DFT results

* CsCrAs2O7 (P-1): PBE+U heat of formation -2.0 eV/atom
* Dy6Co3Sn14 (Pmm2): PBE heat of formation -0.5 eV/atom
* ordered InGa0.5Al0.5O3 (Cm): rSCAN (remark: doubtful: it includes the strain energy of another functional's geometry) heat of formation -2.2 eV/atom
* ordered Zr0.4Ti0.6N (Immm): PBEsol heat of formation -1.9 eV/atom
* VCoSi (Pnma): PBE heat of formation -0.6 eV/atom
* ordered Sc0.75Ga0.25N (Pmmm): LDA (remark: doubtful: it includes the strain energy of another functional's geometry) heat of formation -2.0 eV/atom
* Sr2ZrSnO6 (P4/mcc): r2SCAN heat of formation -3.1 eV/atom
* spinel copper cobaltite: PBEsol heat of formation -1.1 eV/atom
* SnMoO5 (Pmn2_1): PBEsol heat of formation -1.7 eV/atom
* V2PtNiSi4 (Pm): PBE heat of formation -0.4 eV/atom
* ordered MgS0.5Se0.5 (P3m1): TPSS heat of formation -1.4 eV/atom
* GeSiCSn (P3m1): PBE heat of formation 0.4 eV/atom
* In4AlN2As3 (C2): PBE (remark: doubtful: it includes the strain energy of another functional's geometry) heat of formation -0.1 eV/atom
* germanium carbide (P-6m2): AM05 (remark: doubtful: it includes the strain energy of another functional's geometry) heat of formation 1.5 eV/atom
* BaCrO3 (P-3m1): PBE+U heat of formation -2.6 eV/atom
* h-magnesia: PBE heat of formation -2.6 eV/atom [measured: MgO (Fm-3m): formation enthalpy -601.6 kJ/mol (298 K, microcrystal)]
* ordered Rb0.5Na0.5F (R-3m): PBEsol heat of formation -2.6 eV/atom
* In2Ga2N3As (Pm): PET-OMAD-S (machine-learned potential) heat of formation -0.1 eV/atom
* Ti2Co12P7 (P-6): PBE heat of formation -0.7 eV/atom
* Nb3Mo3PtAl (Pmm2): PET-OMat-S (machine-learned potential) heat of formation -0.3 eV/atom
* InGa2N3 (P3m1): PET-OMat-S+D3(BJ) (machine-learned potential) heat of formation -0.4 eV/atom
* HfSn3S8 (C2/m): TPSS (remark: doubtful: it includes the strain energy of another functional's geometry) heat of formation -0.7 eV/atom
* SrCaPt6O8 (Pm-3): MACE-MPA-0 (machine-learned potential) heat of formation -1.2 eV/atom
* CSi3O8 (R3m): PBEsol heat of formation -2.2 eV/atom